1. Zr4TeS7 (space group Cm, #8): r²SCAN (remark: doubtful: it includes the strain energy of another functional's geometry) formation energy referenced to the P63mc phases of ZrTe2 and ZrS2 6.353 meV per atom